Crystal & Symmetry & Theory & net magnetization [μB/atom] \\
\hline
Na2Ni(CO3)(SO4) & P21/m & r2SCAN+U & 0.00 \\
Ba3Fe2O8 & C2/m & r2SCAN+U & 0.00 \\
Mn2Na4O5 & Fddd & r2SCAN+U & 0.00 \\
Mn3MoV2 & P4/mmm & DFT-r2SCAN & 0.34 \\